Computed values

Task: estimate the DFT (LDA) result for a neutral missing Zn atom (site 2 of 4) in ZnCdSSe (No. 160) (48-atom cell) (remark: doubtful: the moment doesn't fit the electron count, so bands are partly filled on this k-mesh).
Answer: net spin magnetisation per cell 0.758 μ_B and largest local magnetic moment (spin contribution) 0.296 μ_B

Task: estimate the DFT-r2SCAN result for Sc replacing Ca (site 3 of 3) in Ga₂Ca₅N₄ (No. 14) (1 in 20) (remark: doubtful: the moment doesn't fit the electron count, so bands are partly filled on this k-mesh).
Answer: net spin magnetisation per cell 2.688 μ_B and largest local magnetic moment (spin contribution) 0.054 μ_B